Simulation summary

| Formula | Symmetry | Functional | Remark | Result |
|---|---|---|---|---|
| Ru(10-10)/WC(10-10) interface | - | r²SCAN+rVV10 | - | ideal work of separation (W_sep) 5.54 J/m^2; shortest distance across the interface 1.90 Å; Φ(Ru) − Φ(WC) -0.722 eV |
| GaAs(110) with a SrMoO4(001) overlayer, coincidence cell 2 | - | r²SCAN+rVV10 with HSE06 band edges | - | VBO (SrMoO4 relative to GaAs) -3.93 eV; CBO (SrMoO4 relative to GaAs) -0.0581 eV |
| ZrSiSe(001)/WC(10-10) interface | - | r²SCAN+rVV10 | - | ideal work of separation (W_sep) 0.488 J/m^2; shortest distance across the interface 2.75 Å; Φ(ZrSiSe) − Φ(WC) -0.555 eV |
| Ba2ZrO4(001)/tetragonal BaTiO3(110) interface, coincidence cell 2 | - | r²SCAN+rVV10 | - | ideal work of separation (W_sep) 0.647 J/m^2; shortest distance across the interface 2.55 Å; interface dipole -1.13 eV |
| hexagonal Si3N4(10-10)/Rb2Te(111) interface | - | r²SCAN+rVV10 | - | ideal work of separation (W_sep) 0.741 J/m^2; shortest distance across the interface 2.54 Å; interface dipole 2.12 eV |
| P63/mmc Nb4AlC3(0001) on Fm-3m TaN(100) | - | r²SCAN+rVV10 | - | ideal work of separation (W_sep) 3.33 J/m^2; shortest distance across the interface 2.07 Å; Φ(Nb4AlC3) − Φ(TaN) 1.48 eV |
| CdxZn1−xO (x = 0.25)/ZnO interface on ZnO(10−10) | - | HSE06+SOC | this method failed a lab check: barrier for holes | VBO (Cd0.25Zn0.75O relative to ZnO) 0.0228 eV |
| CuInTe2(001)/K2HgO2(001) interface | - | r²SCAN+rVV10 | - | ideal work of separation (W_sep) 0.198 J/m^2; shortest distance across the interface 2.91 Å; interface dipole 1.69 eV |
| ZnO(11-20) contacted by tetragonal YSi2(101) | - | r²SCAN+rVV10 with HSE06 band edges | this method failed a lab check: a barrier's change between two metals on one substrate | φ_Bn -0.0783 eV; φ_Bp 2.60 eV |
| Pd2Si(11-21)/BaSb2O6(11-20) interface | - | r²SCAN+rVV10 | - | shortest distance across the interface 1.60 Å; interface dipole -0.0892 eV |
| hexagonal Co(0001)/cubic C(111) interface | - | r²SCAN+rVV10 | - | shortest distance across the interface 1.98 Å |
| rock-salt MgSe | Fm-3m | DFT (r2SCAN) | - | shear modulus G 47 GPa; Young's modulus of elasticity 113 GPa |